[GGA-PBEsol] cubic (zinc-blende) ZnS(110) with H₂S adsorbed two-thirds molecularly and one-third dissociatively as SH and H, at one molecule per surface Zn site, band of the S-H stretch of hydrogen-bonded SH2 bonded to Zn (the higher in wavenumber of 2 such; one mode per cell) at the reacting site before the step S-H* + HfCl4 → S-HfCl3* + HCl, 1.2 nm² surface cell (remark: not checked against measurements): infrared intensity I_⊥ (per cell, field perpendicular to the surface plane) = 41 km/mol
[HSE06 ΔSCF on r²SCAN+rVV10 geometries] hydroxylated monoclinic HfO2(001), with 7.6 bridging OH per nm², C atom (in C4H13HfN2O; bonded to 3 H and N; one of 4 alike) of the adsorbed product of the step O-Hf(NMe2)3* + H2O → O-Hf(NMe2)2(OH)* + HNMe2 (earlier: Hf(NMe2)4 binds at O-H and loses NMe2 as HNMe2), coverage 0.95 per nm² (remark: not checked against measurements; the product may have lower forms): core-level C 1s binding-energy shift relative to C bonded to 3 H and N in gaseous Hf(NMe2)4, a mean over 8 such atoms = -0.37 eV
[r²SCAN ΔSCF] monoclinic gallium oxide, hafnium–nitrogen defect pair (Hf(Ga)–N(O)), charge 0, on the O site with 4 Ga at 1.87 to 2.07 Å and the Ga site with 6 O at 1.94 to 2.07 Å, atom: N with 3 Ga at 1.86 to 2.00 Å and 1 Hf at 2.10 Å, part of the defect (remark: such values missed their lab check): N 1s XPS chemical shift vs. N on the O site (q = -1) = 0.41 eV, initial-state component of the N 1s XPS chemical shift, referenced to nitrogen substituting for oxygen in the -1 charge state = 0.37 eV, N 1s XPS shift due to final-state effects (referenced to nitrogen substituting for oxygen in the -1 charge state) = 0.04 eV
[ωB97X-D3(BJ)] gas-phase reaction MoCp2 + Si(OH)(CH3)(OSiH3)2 → MoH(OSi(CH3)(OSiH3)2)Cp2, second reactant: a molecular model of a silanol beside a methyl; surface modeled: a low-k organosilicate: entropy change from separated reactants to the transition state on the singlet potential energy surface at 298 K and 1 bar = -226.1 J/(mol K), ΔZPVE from the separated reactants to the singlet TS = 0.9 kJ mol⁻¹
[r²SCAN+rVV10] polar orthorhombic (Pca21) ZrO2 with Gd on 12.5% of the cation sites and F on 6.25% of the anion sites, stress-free, one quasi-random Zr28Gd4O60F4 cell, uniform polarization reversal with oxygen crossing the cation planes, through Pbcm (remark: this method missed its lab check; real films switch at far lower fields): intrinsic coercive field from the maximum slope of the switching path, forward = 13.6 MV/cm, theoretical intrinsic coercivity from the steepest slope of the polarization-reversal path, backward = 13.4 MV/cm
[RPBE ΔSCF on r²SCAN+rVV10 geometries] bare Cu(110) surface, surface Cu atom (bonded to 7 Cu, and to Al of the adsorbate; level with the adsorbate-free surface's top heavy atom; one of 2 alike) beside the adsorbed product of the step AlMe3 → AlMe2* + Me*, 0.93 nm⁻² coverage (remark: its lab check passed, but had no case like this; the product may have lower forms): Cu 2p3/2 core-level binding energy relative to E_F (calibrated against one experimental peak) = 932.61 eV, ΔE_B(Cu 2p3/2) relative to the substrate line = -0.20 eV
[GGA-PBEsol] dicobalt silicide [Pnma, no. 62], vacancies created by randomly removing Si atoms, 19% Si-site defects, equivalent to 6.2 in every 100 lattice sites, spins initialized ferromagnetically (remark: not fully relaxed): root mean square deviation (RMSD) of atomic positions from the lattice sites = 0.17 Å, largest principal strain against the perfect crystal at equal volume, in any cell, uncertain by up to 2 points = 2.0 %
[HISS] an N vacancy near the interface of Al2O3 on Al0.25Ga0.75N(0001), 3.5 Å into the Al0.25Ga0.75N from interface 2, the N face, (000-1), of Al0.25Ga0.75N against Al2O3, at a site bonded to 4 Ga (remark: one site in one model; not converged with the cell's size; the same calculation in HSE06 missed its lab check): energy of the +3/+1 transition level relative to the valence-band edge of Al₀.₂₅Ga₀.₇₅N = 1.53 eV
[binary-encounter-Bethe (BEB) theory on G0W0 levels//ωB97X-D3(BJ)] gaseous SH(OEt), name: ethoxohydridosulfur (remark: not checked against measurements): total ionization cross section at an incident electron energy of 70 eV = 11.5 Å², total ionization cross section at an incident electron energy of 100 eV = 11.2 Å², total ionization cross section at an incident electron energy of 200 eV = 8.91 Å², total ionization cross section at an incident electron energy of 500 eV = 5.23 Å², total ionization cross section at an incident electron energy of 1000 eV = 3.17 Å²
[r²SCAN + one-dimensional multiphonon theory with HSE06 coupling] beta-silicon nitride, boron–silicon defect pair (B(Si)–Si(N)), N site surrounded by 3 Si atoms averaging 1.74 Å away, m_tot(q = -1) = 1 μB, m_tot(q = -2) = 0 μB, q = -1 not in its ground-state configuration (remark: one charge is never the lowest (negative U); the same atoms are lower as another defect; such values missed their lab check badly, and real capture can be far faster): σ_n(T = 300 K) for direct multiphonon capture of an electron at a defect of charge -1 = 2.2e-21 cm²
[RPBE] Y solute at the (101̄1)[12̄10] symmetrical tilt grain boundary in hcp Ru, A = 0.66 nm² per solute (remark: the same calculation in r2SCAN missed its lab check): min E_seg vs. substitutional solute in bulk Ru (E_seg < 0: segregation favored) = -0.73 eV
[HSE] HfZrO4 [Pc], Al on Hf's site next to N on O's site, polar orthorhombic phase, Hf and Zr in alternate (001) planes, charge -1, spin 1/2, on the O site with 2 Hf and 1 Zr at a mean 2.11 Å, about C1 symmetry, nucleus: Hf with 6 O at 2.02 to 2.32 Å and 1 N at 2.23 Å, 2.23 Å from the atom with the most spin (remark: this charge is never the stable one; the isotropic part lacks core polarization): isotropic hyperfine coupling constant of ¹⁷⁷Hf = -20.4 MHz, dipolar ¹⁷⁷Hf hyperfine coupling constant T (A∥ = a_iso + 2T) = -0.70 MHz